compound  space group  case  theory  computed band gap [eV]  measured
intermetallic Zr3CuAl3Sn2  No. 189  -  r²SCAN  0.00  -
ZnWO4  P2/c  -2% uniaxial strain along [010]  DD-RSH-CAM  5.73  -
scandium gold germanide (ScAuGe)  No. 186  +1% uniaxial strain parallel to [11-20]  LDA (VWN)  0.00  -
ordered Hg0.5Zn0.5PbTe2  No. 12  lattice fixed to that of HgSn2ZnTe4  HSE  0.00  -
Na2ThAs2  P-3m1  -  mTASK  2.37  -
intermetallic Mg2Sc2Rh3  No. 166  -  HSE  0.00  -
MgZnSeTe  R3m  +0.8% biaxial strain in the (0001) plane  HSE  2.48  -
ordered Mg0.5Zn0.5S0.25Se0.75  No. 160  -  GW (G₀W₀@HSE06)  3.38  -
YTl2BiSeS3  No. 6  -  r2SCAN+rVV10  0.93  -
HfAuIn  F-43m  +2% biaxial strain in the (001) plane  PBE0  1.08  -
InAl4As3Bi2  No. 44  lattice fixed to that of InAl4As3Sb2  HSE  0.95  -
NbVS3Te  P3m1  -  rVV10+SOC  0.00  -
Cu2MnSiSe4  No. 121  -0.8% equibiaxial strain in (001)  r2SCAN+rVV10  0.85  -
BiSeBr  No. 186  +2.25% equibiaxial strain in (0001)  HSE06+D3  1.89  unstrained BiSeBr (Pnma): optical gap = 1.54 eV (light polarised E perpendicular to c)
LaTi2Zn  P4/mmm  -  HSE  0.00  -
ZnGeO3  P-1  -  HISS  5.26  -
IrAlS  Pmn21  on the lattice of IrGaS  LDA  0.61  -
LaPo  No. 225  -  HSE  0.00  -
zinc gallium selenide (ZnGa2Se2)  No. 12  lattice fixed to that of HgGa2Se2  PBEsol0  2.13  -
calcium vanadium oxide (CaV2O6)  No. 12  -  HSE  4.50  -
AuSiAs  No. 160  -  LDA  0.62  -
Cd2SePo  No. 122  -  HSE  0.61  -
HfTiSnO6  P312  -  HSE  3.70  -
ordered Hf0.25Ti0.75C  No. 65  -  GGA-PBEsol  0.00  -
intermetallic MoPt2  No. 71  -  HISS  0.00  -
CuInPd  P21/m  -  HSEsol  0.00  -
ordered Si0.5Ge0.5O2  No. 109  -  HSE  5.29  -
barium hafnium sulfide (BaHfS3)  No. 167  -  LDA  1.10  -
Zr4InC2Se  P-6m2  -  HSE  0.00  -
TiVS2Te2  P-6m2  -  HSE  0.00  -
rubidium palladium hydride (Rb2PdH6)  No. 225  -0.8% uniaxial strain parallel to [110]  MGGAC  4.20  -
FeB-type TiSi  No. 62  +1% equibiaxial strain in (001)  BEEF-vdW  0.00  unstrained TiSi (Pnma): band gap = 0 eV (metallic, no gap)